Q: What does r²SCAN+rVV10 with HSE06 band edges give for a chlorine atom occupying an oxygen lattice site (Cl$_\text{O}$) in haidingerite (CaHAsO$_4$·H$_2$O) (site 8d at 0.11 0.01 0.66, in the growth that favours it most)?
A: The formation energy with Fermi level at valence band top (charge +1) is -1.95 eV, the formation energy with Fermi level at valence band top (charge 0) is 2.65 eV and the formation energy with Fermi level at valence band top (charge -1) is 5.82 eV.

Q: What does r²SCAN with HSE06 band edges give for a sodium atom occupying a calcium lattice site (Na$_\text{Ca}$) in orthorhombic dicalcium silicide (Pnma) (site 4c at 0.02 0.25 0.18, in the growth that favours it most)?
A: The formation energy with Fermi level at valence band top (charge 0) is 0.86 eV and the formation energy with Fermi level at valence band top (charge -1) is 0.87 eV.